First-principles data

β-yttrium disilicate, substitutional tellurium impurity at the silicon site (Te_Si), 1 in 6 by r²SCAN → computed largest Eg near the Fermi energy 3.815 eV, computed occupied-unoccupied gap 3.815 eV
reidite (zirconium silicate) (I41/a) by DD-RSH-CAM → computed largest Eg near the Fermi energy 7.351 eV, computed occupied-unoccupied gap 7.351 eV; vs experimental value: ZrSiO4 (phase not stated): band gap = 6.5 eV
LiNbO3-type zinc metastannate (R3c), substitutional molybdenum impurity at the tin site (Mo_Sn), 1 in 8 by HSE06 → computed largest Eg near the Fermi energy 1.996 eV, computed occupied-unoccupied gap 1.341 eV, total spin moment ms of the cell 2 μ_B, largest local spin magnetic moment μ_spin 1.685 μ_B; vs experimental value: undoped ZnSnO3 (R3c): band gap = 3.4 eV
VNCl4 (P-1), substitutional oxygen impurity at the nitrogen site (O_N), 1 in 6 by HSE06+D3(BJ) → computed largest Eg near the Fermi energy 2.620 eV, computed occupied-unoccupied gap 2.620 eV, total spin moment ms of the cell 1 μ_B
ScGaAlN3 (Cmc21) by vdW-DF-cx → computed largest Eg near the Fermi energy 2.921 eV, computed occupied-unoccupied gap 2.921 eV
In2Si2O7 (C2/m), Bi substituting for In, 1 in 6 by PBEsol → computed largest Eg near the Fermi energy 2.925 eV, computed occupied-unoccupied gap 2.925 eV
2H-MoS2 (P63/mmc) by HSE06 → computed largest Eg near the Fermi energy 1.494 eV, computed occupied-unoccupied gap 1.494 eV
Ac2MnO2Se2 (P-1) by DSH → computed largest Eg near the Fermi energy 3.524 eV, computed occupied-unoccupied gap 3.524 eV, largest local spin magnetic moment μ_spin 4.375 μ_B
Cd3Zn3Se5Te (P3m1), substitutional iodine impurity at the selenium site (I_Se) (site 2 of 5), 1 in 15 by HSE06 → computed largest Eg near the Fermi energy 1.348 eV, computed occupied-unoccupied gap 0.000 eV
Ga2AlNP2 (Cm), neutral Ga vacancy (site 1 of 4), 36-atom cell by r²SCAN → computed largest Eg near the Fermi energy 0.440 eV, computed occupied-unoccupied gap 0.000 eV
MgB4 (magnesium tetraboride) (Pnma), substitutional cobalt impurity at the boron site (Co_B) (4-fold site), 1 in 32 by M08-HX → computed largest Eg near the Fermi energy 2.482 eV, computed occupied-unoccupied gap 2.482 eV
ordered In0.8Ga0.2P0.2Sb0.8 (Cm) by HSE06 → computed largest Eg near the Fermi energy 0.327 eV, computed occupied-unoccupied gap 0.327 eV
delafossite YCuO2 (R-3m), Cd substituting for Cu, 1 in 7 by M05 → computed largest Eg near the Fermi energy 2.010 eV, computed occupied-unoccupied gap 1.410 eV, total spin moment ms of the cell 1 μ_B, largest local spin magnetic moment μ_spin 0.223 μ_B; vs experimental value: undoped YCuO2 (phase not stated): optical gap = 3.5 eV
Na2LaYSe4 (P2/m), neutral La interstitial, 32-atom cell by N12 (remark: doubtful: the moment doesn't fit the electron count, so bands are partly filled on this k-mesh) → computed largest Eg near the Fermi energy 1.700 eV, computed occupied-unoccupied gap 0.000 eV
Mg2Nb2O7 (P-1), neutral niobium interstitial (Nb_i), 44-atom cell by PBEsol → computed largest Eg near the Fermi energy 2.083 eV, computed occupied-unoccupied gap 0.149 eV
stibnite Sb2S3 (Pnma), Se substituting for Sb (5-fold site), 1 in 16 by r²SCAN → computed largest Eg near the Fermi energy 0.499 eV, computed occupied-unoccupied gap 0.000 eV; vs experimental value: undoped Sb2S3 (orthorhombic, Pnma): band gap = 1.72 eV (298 K, direct)